Computed values

* the Σ11 (113)[1-10] symmetric tilt grain boundary in fluorite NiSi2: PBEsol + Landauer transport (remark: the same calculation in r2SCAN missed its lab check on pure metals' clean boundaries) area-normalized resistance 2.40 fΩ m², ⟨R⟩, average electron reflection probability 58.2 %, Landauer–Büttiker conductance per unit area 0.2423 ×10¹⁵ S/m²
* the fcc Ir(111) / D513 Ni2Al3(11-20) junction, listed from the bottom up, matched at 11:2 surface cells, strained by up to 2.6%, each crystal's close-packed rows turned from the last one's by 2°: PBEsol + spin-orbit coupling + Landauer transport (remark: the same calculation in r2SCAN missed its lab check on sharp joins of pure metals; an idealized interface) area-normalized resistance 1.44 fΩ m², 1 − T̄ for electrons incident from the lower Ir (T̄ = mean transmission probability) 79.0 %, R̄ (incident from the upper Ni$_{2}$Al$_{3}$) 33.0 %, Landauer–Büttiker conductance per unit area 0.3892 ×10¹⁵ S/m²